Calculated properties

We ran r2SCAN+U+rVV10 on Ba2NiBr6 in P2_1/c and found that its formation energy is -1.91 eV per atom. When Zn2Ga5 in C2/c is calculated with DFT (r2SCAN), the formation energy is 0.10 eV per atom. We ran r2SCAN+rVV10 on C10H10OS in P-1 and found that its formation energy is 0.01 eV per atom. We ran DFT (r2SCAN) on Cs2PdCdH6 in Fm-3m and found that its formation energy is -0.19 eV per atom. When LiSrPuCl6 in P-31c is calculated with r2SCAN+rVV10, the formation energy is -2.51 eV per atom. We ran DFT (r2SCAN) on PrAu3Al7 in R-3c and found that its formation energy is -0.56 eV per atom. We ran r2SCAN+rVV10 on Rb5NbS4F2 in Amm2 and found that its formation energy is -1.89 eV per atom. When Tl2CaPaTe4 in P2/m is calculated with r2SCAN+rVV10, the formation energy is -1.01 eV per atom. When PaHTe2 in R3m is calculated with r2SCAN+rVV10, the formation energy is -0.92 eV per atom. We ran DFT (r2SCAN) on Zr3PdAl3Ge2 in P-62m and found that its formation energy is -0.73 eV per atom. We ran r2SCAN+rVV10 on C11H11ClFeSi in Cc and found that its formation energy is -0.05 eV per atom. We ran r2SCAN+rVV10 on La4SiPSe2 in P2/m and found that its formation energy is -1.85 eV per atom. We ran r2SCAN+U on LaW9O28 in P6mm and found that its formation energy is -2.27 eV per atom. When Na2TlGaSe4 in I-42m is calculated with r2SCAN+rVV10, the formation energy is -0.83 eV per atom. We ran DFT (r2SCAN) on Ti5Rh6Pd in Immm and found that its formation energy is -0.81 eV per atom. When CsCuScBr6 in P1 is calculated with r2SCAN+rVV10, the formation energy is -1.45 eV per atom. When YbGeI4 in C2/m is calculated with r2SCAN+rVV10, the formation energy is -1.02 eV per atom. We ran DFT (r2SCAN) on TaRhSn in F-43m and found that its formation energy is -0.52 eV per atom. We ran DFT (r2SCAN) on PrVO4 in P21/c and found that its formation energy is -3.21 eV per atom. We ran r2SCAN+rVV10 on NaTlCa2Cl8 in P2/m and found that its formation energy is -2.05 eV per atom. We ran r2SCAN+rVV10 on Ba2CuHfS5 in Cmc2_1 and found that its formation energy is -1.76 eV per atom. We ran DFT (r2SCAN) on MnAu7 in Fm-3m and found that its formation energy is -0.08 eV per atom. When Pd2AuIn2 in P4/mbm is calculated with DFT (r2SCAN), the formation energy is -0.44 eV per atom. We ran DFT (r2SCAN) on Mg2PdCuGa4 in Amm2 and found that its formation energy is -0.34 eV per atom.